Formula & Symmetry & Case & Functional & Work function [eV] \\
\hline
hexagonal Sc$_{2}$MgB$_{6}$ & P6/mmm & (10$\bar{1}$0) surface plane, thickness t = 4.7 Å & vdW-DF-cx & 4.23 \\
SrInP & P4/nmm & (100) surface, 6.4 Å film & TM & 3.65 \\
hexagonal Ga$_{3}$RhY$_{2}$ & P6$_{3}$/mmc & (10$\bar{1}$0) surface plane, thickness t = 4.7 Å & r²SCAN+rVV10 & 3.05 \\
monoclinic Sc$_{6}$SiS$_{5}$ & C2/m & (010) surface plane, thickness t = 5.5 Å & hybrid DFT (HSE06) & 2.72 \\
tetragonal Ga$_{2}$Zr$_{2}$La & I4/mmm & (100) surface plane, thickness t = 8.5 Å & DFT (r2SCAN) & 3.35 \\
tetragonal GaZnHf$_{4}$ & P4/mcc & (101) surface plane, thickness t = 4.0 Å & rev-vdW-DF2 & 4.01 \\
Y3PtAl3Si2 & P-62m & (10-10) surface, 5.9 Å film & DFT (LDA) & 3.35 \\
hexagonal CuPt$_{3}$Y$_{2}$ & P6$_{3}$/mmc & (10$\bar{1}$0) surface plane, thickness t = 9.4 Å & DFT (r2SCAN) & 3.49 \\
trigonal Cu$_{2}$Ni & P$\bar{3}$m1 & (10$\bar{1}$1) surface plane, thickness t = 10.2 Å & DFT (r2SCAN) & 5.00 \\
tetragonal CrWNb$_{2}$C$_{2}$ & P4mm & (110) surface plane, thickness t = 8.9 Å & hybrid DFT (HSE06) & 4.46 \\
hexagonal ScSb & P6$_{3}$/mmc & (11$\bar{2}$0) surface plane, thickness t = 6.1 Å & WC & 4.06 \\
monoclinic Au$_{2}$Pd$_{6}$Zr & C2/m & (100) surface plane, thickness t = 8.4 Å & DFT (r2SCAN) & 4.74 \\